Simulation summary

tetragonal Ba2ZrSi2O8 in P4bm, biaxial ε∥ = -1.5%, (001) plane
functional: PBE
strain-induced change in total energy: 4.444 meV atom⁻¹
average of the two in-plane principal stresses (tension taken as positive): -2.934 GPa